Calculated properties

α-cristobalite SiO2(101) slab terminated by 2.4 Me3SiO and 2.4 OH groups per nm² of surface, C atom (in a molecule with no bond to the surface; bonded to 3 H and C) of intact adsorbed EtCOOH, coverage 0.61 per nm²
functional: r2SCAN+rVV10
remark: one of several forms of this termination; at best metastable, as a reacted form is lower
d_C-H: 1.09 angstrom
internuclear distance of the carbon-carbon bond: 1.52 angstrom
z coordinate relative to the highest non-hydrogen atom of the slab without adsorbate: 0.8 angstrom